First-principles data

1. rhombohedral RbK4AgSb2 (R-3m): HSE06 theoretical min. direct gap 1.528 eV
2. tetragonal Pd3PtNi4Ge2Si2 (I4mm): PBEsol longitudinal wave velocity of the polycrystalline aggregate 5.365 km s⁻¹, polycrystalline transverse sound velocity 2.583 km s⁻¹, θD from elastic constants 368.8 K
3. YPd5Ge (P4/mmm): PBEsol frequency of the lowest Γ-point optical mode (negative values denote imaginary frequencies) 99.27 cm⁻¹, basal-plane ρe-ph at 300 K 5.913 μΩ·cm, 300 K lattice-scattering resistivity along c 6.680 μΩ·cm, λ 0.075, electron mean free path at 300 K 46.26 nm
4. monoclinic CsLiMgO2 (C2/m): PBEsol mean atomic volume 15.0 Å³ per atom
5. Sc2GaAlN4 (P4/mmm), at 7.5 GPa: HSE06 relative volume change -3.054 %
6. tetragonal ZnZr3Ti2 (P4/mmm), in the unit cell of MgZr3Ti2: PBEsol (remark: doubtful) electron-phonon resistivity at 300 K 172.3 μΩ·cm
7. SrCaSi (F-43m): RPA@r2SCAN E_form -0.45 eV per atom
8. rhombohedral B4NP2As (R3m): r2SCAN (remark: without LO-TO splitting) highest-frequency Γ mode without LO–TO splitting 984 cm⁻¹
9. monoclinic Zr2NiSn (P2_1/m): PBEsol electronic density of states near the Fermi level (within about 0.2 eV) 0.996 states/eV per atom, G_VRH 43.87 GPa, modulus of elasticity (Hill average) 117.8 GPa, Poisson's ratio νH in the Hill approximation 0.342, longitudinal wave velocity of the polycrystalline aggregate 4.884 km s⁻¹, polycrystalline transverse sound velocity 2.392 km s⁻¹
10. In2AuSn2 (P3m1): PET-OMat-S (machine-learned potential) elastic stiffness constant C44 12.03 GPa, Poisson's ratio νH in the Hill approximation 0.419, longitudinal wave velocity of the polycrystalline aggregate 2.545 km s⁻¹, polycrystalline transverse sound velocity 0.952 km s⁻¹, θD from elastic constants 106.9 K
11. orthorhombic Hf2Nb2N3 (Imm2): PBEsol θD from elastic constants 503.5 K
12. orthorhombic Sr2Zn4AlGaGe2 (Amm2): r2SCAN frequency of the lowest Γ-point optical mode (negative values denote imaginary frequencies) 67.04 cm⁻¹